Calculated properties

Compound; Case; Functional; Remark; log10 of the net rate per site in s⁻¹ at 150 °C, ignoring competing reactions; log10 of the net rate per site in s⁻¹ at 250 °C, ignoring competing reactions; log10 of the net rate per site in s⁻¹ at 350 °C, ignoring competing reactions
a-SiO₂ slab with 4.1 surface OH per nm²; "reaction Mo(CO)6 → Mo(CO)5* + CO at a full inhibitor layer of 2,2,6,6-tetramethyl-3,5-heptanedione (enol) (bound by Hthd + OH* → C11H19O2* + H2O; 1.4 per nm²), supercell area 1.45 nm², p_gas = 10 Pa"; transition-state theory on optB88-vdW//r2SCAN+rVV10; "not checked against measurements; an unconfirmed saddle; one patch of a glass that a learned potential made; the reference layer relaxed to a lower form; the separated products may be too high; the slab has a lower form; with estimated vibrations"; -13.6; -11.1; -9.4